Calculated properties

r2SCAN+D4 run on tetragonal tristrontium aluminate(1 0 1) (I4/mmm), thickness t = 3.7 Å finished: conduction band minimum below the vacuum level = 1.8 eV
r2SCAN meta-GGA run on Ag8Sb (I4/mmm) finished: V/N = 18 A^3/atom
GAM run on monoclinic As1 Ba2 O1 P1 Zn2(0 1 0) (Cm), thickness t = 8.1 Å (remark: doubtful: it includes the strain energy of another functional's geometry) finished: γ_surf = 0.6 J m-2
optB88-vdW run on monoclinic intermetallic MgLa₄Ag₂Zn (C2/m) finished: theoretical band gap = 0.0 eV
r2SCAN+D3(BJ) run on SrPdZnSn2 (P4/nmm) finished: mean density of states in a window of roughly ±0.2 eV centred on E_F = 0.377 states/eV per atom
optB86b-vdW run on monoclinic intermetallic Pd₅Au₂Zn₂(0 0 1) (C2/m), thickness t = 11.3 Å finished: mean density of states in a window of roughly ±0.2 eV centred on E_F = 0.612 states/eV per atom
HSE06 hybrid DFT run on orthorhombic intermetallic Ta₃NbRu₂ (Amm2) finished: formation energy = -0.4 eV atom⁻¹
DFT (PBEsol) run on tetragonal intermetallic MnPdNiGa (I4̄m2) finished: mean density of states in a window of roughly ±0.2 eV centred on E_F = 0.336 states/eV per atom, mean Fermi speed = 5.158 10⁵ m/s, spin polarisation near the Fermi level = 11.26 %, Hill-averaged shear modulus G_H = 62.56 GPa, polycrystalline Young's modulus (Hill) = 167.7 GPa, elastic modulus C11 = 215.7 GPa
r2SCAN meta-GGA run on hexagonal intermetallic ScHfPt₄In₂ (P6̄m2), neutral antisite In on the Pt sublattice (In_{Pt}) (next to 1 Hf, 3 In, 4 Pt and 3 Sc), simulation box of 32 atoms finished: mean density of states in a window of roughly ±0.4 eV centred on E_F = 0.420 states/eV per atom
HSE12 run on hexagonal intermetallic ScPtSn(112̄0) (P6₃mc), thickness t = 9.0 Å finished: mean density of states in a window of roughly ±0.2 eV centred on E_F = 0.383 states/eV per atom
AM05 run on Ni2AuCuN (P4/mmm) finished: mean density of states in a window of roughly ±0.4 eV centred on E_F = 0.595 states/eV per atom
DFT (PBEsol) run on hexagonal VMoN₂ (vanadium molybdenum nitride) (P6̄m2), (112̄0) slab, thickness t = 7.0 Å finished: mean density of states in a window of roughly ±0.2 eV centred on E_F = 0.550 states/eV per atom
HSE06 hybrid DFT run on Mg3Pd, (11-20) film, about 12 Å thick (remark: doubtful) finished: mean density of states in a window of roughly ±0.2 eV centred on E_F = 0.453 states/eV per atom
PBEsol+DMFT run on cubic intermetallic TaMn₂Ga (Fm3̄m) finished: largest local d moment surviving at long times in the paramagnet = 1.334 μ_B, maximum equal-time d-shell moment = 2.354 μ_B
r2SCAN meta-GGA run on trigonal intermetallic RuIr(101̄0) (P3̄m1), thickness t = 7.0 Å finished: average nearest-neighbor distance = 2.602 Å, film thickness measured between the outermost atomic centers = 5.247 Å, minimum interatomic distance = 2.570 Å
HISS+SOC run on rhombohedral Al1 In4 N3 P2(112̄0) (R3m), thickness t = 5.5 Å finished: theoretical band gap = 1.6 eV
vdW-DF3-opt2 run on SrZn2Al5 (Immm), (010) surface, 14.6 Å film (remark: doubtful: it includes the strain energy of another functional's geometry) finished: γ_surf = 1.0 J m-2
AM05 run on tetragonal BaSrMnO₄ (barium strontium manganese oxide) (I4mm), Pb substitutional on Sr (Pb_{Sr}), 1/4 substitution (remark: doubtful: it includes the strain energy of another functional's geometry) finished: substitution energy = 4.1 eV
N12-SX run on cubic cadmium polonide(1 1 0) (F4̄3m), thickness t = 7.1 Å finished: ionisation energy = 5.1 eV
HSE06 hybrid DFT run on rhombohedral Co₃NiO₈ (cobalt nickel oxide) (R3̄m), 2D sheet, 2-layer slab finished: ionisation energy = 9.5 eV
DFT (PBEsol) run on trigonal Al2 In1 P2 Sb1 (P3m1) finished: theoretical band gap = 0.0 eV
DFT (PBEsol) run on tetragonal intermetallic LaZn₃Al(1 0 0) (I4mm), thickness t = 6.5 Å finished: work function Φ = 3.6 eV
DFT (PBEsol) run on monoclinic Ga1 Mg1 N4 P1 Zn1 (Pc) finished: mean electronic dielectric constant ε_∞ = 5.092, static refractive index n(0) averaged over directions = 2.257
SevenNet-l3i5+D3(BJ) (machine-learned potential) run on triclinic Ge3 S4 Se4 Sn1 (P1) finished: Hill-averaged shear modulus G_H = 8.33 GPa, polycrystalline Young's modulus (Hill) = 21.59 GPa, highest phonon frequency at q = 0 for the cell used in the calculation = 388.6 cm-1, enthalpy of mixing ΔH_mix from the Pc end members GeSeS and SnSeS = 1.207 meV atom⁻¹, ν (Hill average) = 0.296